Cu(111) (clean surface), C atom (in C5H5; bonded to H and 2 C) of the adsorbed product of the step RuCp2 → Ru(C5H5)* + C5H5*, areal coverage of 1.14 per square nanometer; r2SCAN on r2SCAN+rVV10 geometries (remark: the product may have lower forms); Bader charge of C (ground state): -0.18 e; Bader charge of C (with the core hole, counting its charge): -1.23 e; adsorbate's gain of Bader electrons with the core hole (which overstates the charge transfer): 0.73
the reaction Ru(cyclo[CH2CHCHCHCHCH])* → Ru* + cyclo[CH2CHCHCHCHCH]* on Ru(10-15); harmonic transition-state theory on r2SCAN+rVV10//rev-vdW-DF2 (remark: the same calculation in rev-vdW-DF2 missed its lab check on barriers; DFT didn't follow the whole path); log10 of the forward rate constant in s⁻¹ (200 °C): 0.2; log10 of the forward rate constant in s⁻¹ (300 °C): 2.4; log10 of the forward rate constant in s⁻¹ (400 °C): 3.9; log10 of the backward rate constant in s⁻¹ (300 °C, per site at unit coverages): 2.1
diamond-cubic Ge (space group Fd-3m), Fe on Ge's site, net spin 5 μB at charge -1 and 4 μB at charge -2; DD-r2SCAN (remark: such values missed their lab check); emission width at 0 K (hole capture at charge -2): 0.07 eV
SiC (space group P6_3mc), H interstitial at a 3SSF(5,3) on (0001), 4H polytype, Zhdanov notation read toward the Si face, charge state +1, relative to its most stable bulk site on the lower-energy side of the polar fault; PBEsol on rescaled r2SCAN geometries (VASP) (remark: not checked against measurements; a relaxation didn't converge; uncertain by about 0.01 eV from the potential step across the fault); site energy (2.2 Å from the fault's middle towards the anion face, beside 1 C): 0.129 eV; site energy (4.7 Å from the fault's middle towards the anion face, beside 1 C): 0.067 eV